| formula | symmetry | case | functional | remark | result |
|---|---|---|---|---|---|
| the gas-phase dissociative ionization e⁻ + Al(OEt)2 → Al(OEt) + OEt⁺ (rearranged) + 2 e⁻ | - | - | CCSD(T)//ωB97X-D3(BJ) | not checked against measurements | thermochemical threshold energy at 0 K 9.05 eV |
| the 180° domain wall on (10-10) in wurtzite Al0.917Gd0.083N | - | the zigzag inversion boundary IDB*, one random arrangement of 216 sites | HSE06 on r2SCAN+rVV10 geometries | not checked against measurements | wall energy 178 mJ/m²; mean barrier for the wall to move one step, held flat 536 mJ/m² |
| Ni₄La₃Si₄ | Immm | structure optimized with r2SCAN, axes chosen so that c > b > a | hybrid DFT (HSE06) | - | product ρλ of resistivity and mean free path (constant mean free path, along a) 12.9 ×10⁻¹⁶ Ω m²; product ρλ of resistivity and mean free path (constant mean free path, along b) 14.7 ×10⁻¹⁶ Ω m²; product ρλ of resistivity and mean free path (constant mean free path, along c) 27.9 ×10⁻¹⁶ Ω m²; product ρλ of resistivity and mean free path (constant mean free path, from the conductivity's mean over directions) 16.5 ×10⁻¹⁶ Ω m² |
| MgF₂(110) | - | reaction MgCl* + F* → Mg vacancy + MgFCl(g) at a top Mg atom (originally bonded to 5 F), cell area 1.58 nm² | HSE06-D3(BJ)//r2SCAN+rVV10 | not checked against measurements; a state may be metastable | desorption energy of the etch product 4.97 eV |
| reaction Ir(MeCp)(chd)* → Ir(cyclo[C(CH2)CHCHCHCH])(chd)* + H* on Ir(111) precovered with 1.2 (MeCp) per nm² | - | 1.61 nm² cell, chd: 1,3-cyclohexadiene | harmonic transition-state theory on r2SCAN+rVV10//rev-vdW-DF2 | the same calculation in rev-vdW-DF2 missed its lab check on clean surfaces' barriers; may be too fast, as any rise to the separated fragments isn't counted | log10 of the forward rate constant in s⁻¹ (200 °C) 7.2; log10 of the forward rate constant in s⁻¹ (300 °C) 8.1; log10 of the forward rate constant in s⁻¹ (400 °C) 8.8 |
| gas-phase dissociative electron attachment e⁻ + GaCl2(OSiMe3) → GaCl(OSiMe3) + Cl⁻ | - | - | B2GP-PLYP-D3(BJ)//ωB97X-D3(BJ) | not checked against measurements | thermochemical threshold energy at 0 K 0.70 eV |
| parallel bilayer of BN in Ab Ab stacking | - | 1 GPa pressure applied perpendicular to the layers, first letter is the lowest site, anion sites in capitals | r2SCAN+rVV10 | not checked against measurements | energy (enthalpy) relative to Ab Bc stacking 37.57 meV per unit cell; interlayer spacing between the facing atomic planes 3.474 Å |
| amorphous InGaZnO₄ surface bearing 6.9 OH groups per nm² | - | tricarbonyl(trimethylenemethane)ruthenium adsorbed on a full inhibitor layer of (dimethylamino)trimethylsilane (bound by SiMe3(NMe2) + H* → SiC3H9* + C2H7N; 3.4 per nm²), less one molecule per cell,, supercell area of 1.16 nm² | HSE06-D3(BJ)//r2SCAN+rVV10 | not checked against measurements; one patch of a glass that a learned potential made; the slab has a lower form | molecular adsorption energy (negative if bound) -0.61 eV |
| dried a-SiO₂ substrate with strained Si exposed at the surface and free OH at 1.4 groups/nm² | - | reaction PH3 → PH2* + H* (opening one of the surface's Si-O bonds), in-plane cell area 1.45 nm², pressure of the gas 10 Pa | transition-state theory on HSE06-D3(BJ)//r2SCAN+rVV10 | r2SCAN+rVV10 missed its lab check on sticking probabilities; one patch of a glass that a learned potential made; the slab has a lower form; with estimated vibrations | log10 of the rate constant of the reaction from the adsorbed state in s⁻¹ (250 °C) 3.6 |
| β-SiC | - | Cr_Si, q = +2, n_def = 1 × 10²⁰ cm⁻³, no scattering by free carriers | r2SCAN + T-matrix and Boltzmann transport | this method missed its lab check on dopants that give free carriers; the defect's scattering is probably a little low; may not be converged in the phonon mesh | lattice thermal conductivity at 200 K 439 W/(m K); lattice thermal conductivity at 400 K 212 W/(m K); lattice thermal conductivity at 600 K 145 W/(m K) |
| NiAl | Pm-3m | N trapped at a vacancy of Al, N next to 2 Ni and 3 Al, one Ni atom moved from its own site to a site of Al, including the vacancy's formation, N taken from NH3 with release of H2, removed Al referred to the pure element | DFT (r2SCAN) | not checked against measurements | solution energy (without zero-point energy) 3.64 eV; solution energy (with zero-point energy) 3.22 eV |
| diamond cubic Si | - | C_Si–Va_Si center, charge +1, spin 1/2, about C3v symmetry, nucleus: C with 3 Si at 1.91 Å, part of the defect and with the most spin | DD-PBE0 on HSE06 geometries | sensitive to the k-mesh | isotropic ¹³C hyperfine coupling a 48.5 MHz; axial ¹³C hyperfine coupling b (A∥ = a + 2b) 39.8 MHz; net spin on the atom (in its Voronoi cell) 0.449 electrons |
| LiTl | Pm-3m | r2SCAN structure | HSE06 + Boltzmann transport with a constant mean free path | the same calculation in r2SCAN missed its lab check | ordinary weak-field Hall coefficient at 295 K (negative if electron-like) -0.106 ×10⁻¹⁰ m³/C |
| amorphous HfO₂ surface bearing 6.7 OH groups per nm² | - | reaction O-H* + HfCp2Cl2 → O-Hf(C5H5)2Cl* + HCl (HfCp2Cl2 = dichlorobis(cyclopentadienyl)hafnium) at a full inhibitor layer of bis(dimethylamino)dimethylsilane (bound by SiMe2(NMe2)2 + H* → SiC4H12N* + C2H7N; 1.7 per nm²), in-plane cell area 1.19 nm², pressure of the gas 10 Pa | transition-state theory on ωB97M-V//r2SCAN+rVV10 | not checked against measurements; from a constrained structure, not a true saddle; one patch of a glass that a learned potential made; with estimated vibrations | Arrhenius activation energy of the reaction from the adsorbed state (250 °C) 1.24 eV; log10 of the rate constant of the reaction from the adsorbed state in s⁻¹ (250 °C) 1.5; log10 of the reaction probability per collision (250 °C) -10.4 |
| CNH* → NH* + C* on Si-terminated PtSi(011) (b < a < c setting) | - | - | harmonic transition-state theory on rev-vdW-DF2 | this method missed its lab check on barriers; the surface itself rearranges | log10 of the forward rate constant in s⁻¹ (200 °C) -11.6; log10 of the forward rate constant in s⁻¹ (300 °C) -7.6; log10 of the forward rate constant in s⁻¹ (400 °C) -4.8; log10 of the backward rate constant in s⁻¹ (300 °C, per site at unit coverages) 2.0 |
| fragmentation of adsorbed SiClCH₃ into CH₃ and SiCl adspecies on Si-terminated NbSi₂(101̄2) | - | - | RPBE//rev-vdW-DF2 | not checked against measurements | reaction energy (each species adsorbed separately) -0.35 eV |
| the gas-phase dissociative electron attachment e⁻ + TiOI2 → TiI2 + O⁻ | - | - | CCSD(T)//ωB97X-D3(BJ) | not checked against measurements; some of this molecule's thresholds have a large triples correction | thermochemical threshold energy at 0 K 5.40 eV |
| tungstenite (WS₂) | P6₃/mmc | Hᵢ, 2H polytype, at the measured lattice, charge 0, Cs symmetry, local vibrational mode: the 2nd highest of 4, a bend or wag of H across its bond to S | DFT (r2SCAN) | - | isotope shift of the harmonic wavenumber (D in place of the defect's H) -180.1 cm-1; harmonic H/D wavenumber ratio (D in place of the defect's H) 1.375; isotope shift of the harmonic wavenumber (³⁴S in place of ³²S at an S 1.43 Å from the defect's H) -0.8 cm-1 |
| wurtzite GaN | - | As_Ga, q = +2, n_def = 1 × 10²⁰ cm⁻³, no scattering by free carriers | PBEsol (partly with r2SCAN force constants) + T-matrix and Boltzmann transport | the same calculation in r2SCAN missed its lab check on dopants that give free carriers | mean phonon-defect scattering rate from the mass change alone (1 THz) 0.00028 ns⁻¹; mean phonon-defect scattering rate from the mass change alone (1.5 THz) 0.0015 ns⁻¹; mean phonon-defect scattering rate from the mass change alone (2 THz) 0.0050 ns⁻¹; mean phonon-defect scattering rate from the mass change alone (3 THz) 0.034 ns⁻¹; mean phonon-defect scattering rate from the mass change alone (4 THz) 0.24 ns⁻¹; mean phonon-defect scattering rate from the mass change alone (6 THz) 0.68 ns⁻¹ |
| perovskite SrTiO₃ with 1 Sr replaced by La and 1 Ti by Al in a supercell of 4 formula units | - | most stable arrangement found, (001)-oriented film, -1% in-plane biaxial strain, P2 symmetry, pseudocubic a ≤ b, monodomain, clamped-cell response at 0 K | DFT (LDA) | the same calculation in r2SCAN+rVV10 missed its lab check; for one orientation of the dopants; omits the quantum motion that keeps real SrTiO3 non-polar | mean static permittivity 76.7; static permittivity normal to the film 58.6; static permittivity along a 64.2; static permittivity along b 107; static permittivity along c 58.6 |
| aqueous conversion of [Bi(C6H4O2)(H2O)3]⁺ (roughly square pyramidal, singlet, ligand bound by 2 phenolic O) to [Bi(C6H4O2)(H2O)5]⁺ (pentagonal bipyramidal, singlet, ligand bound by 2 phenolic O) | - | balanced by liquid water; ligand, in any protonation state: catecholate | r2SCAN-D4/SMD//B3LYP-D4 with no outer waters | not checked against measurements | standard Gibbs energy change at 25 °C 2.1 kJ/mol |
| CoSi₂ | Fm3̄m | fluorite phase, (001)[110] shear deformation with the remaining strain components free to relax | RPBE | not checked against measurements; in r2SCAN an instability sets in before the peak | engineering shear strain at the peak stress 35 % |
| neutral Ti atom interacting with a neutral V atom in vacuum | - | zero of energy at infinitely separated atoms, lowest electronic state obtained | scalar-relativistic ωB97M-V | not checked against measurements | interaction energy (0.5 Å apart) 968.9 eV; interaction energy (0.6 Å apart) 531.5 eV; interaction energy (0.7 Å apart) 285.3 eV; interaction energy (0.8 Å apart) 162.8 eV; interaction energy (0.9 Å apart) 97.70 eV; interaction energy (1 Å apart) 58.00 eV |
| amorphous In-Zn oxide (In:Zn = 1:3) | - | Zn atom (bonded to 4 O; 2.58 Å from the defect) at interstitial H (charge -1; as H on metal; nearest metals Zn at 1.6 Å, Zn at 1.7 Å, Zn at 2.6 Å, Zn at 2.6 Å and Zn at 2.8 Å) | HSE06 on r2SCAN geometries | such values missed their lab check; a learned potential made the glass; usually not the lowest form at this charge; includes a lasting rearrangement of the glass | quadrupole coupling C_Q of ⁶⁷Zn -22.6 MHz |